{"formula": "C(100) (Fd-3m)/Lu2Ti2O7(100) (Fd-3m) interface", "xc": "r²SCAN+rVV10", "work of separation W_sep [J/m²]": 1.34, "minimum atom–atom distance between film and substrate [Å]": 1.38, "interface dipole [eV]": 0.275}
{"formula": "PbS(100) (Fm-3m) with a 6H SiC(10-10) overlayer", "xc": "r²SCAN+rVV10 with HSE06 band edges", "Ev(SiC) - Ev(PbS) [eV]": -1.35, "Ec(SiC) - Ec(PbS) [eV]": 1.12}
{"formula": "bilayer with PtSSe on top of InSe", "xc": "r²SCAN+rVV10", "interlayer binding energy per unit area [meV/Å²]": 12.9, "interlayer distance d [Å]": 3.50, "interface dipole [eV]": -0.0890}
{"formula": "P4/mmm TiAl(110) on P41212 TeO2(100)", "xc": "r²SCAN+rVV10", "remark": "this method failed a lab check: work of separation", "work of separation W_sep [J/m²]": 4.76}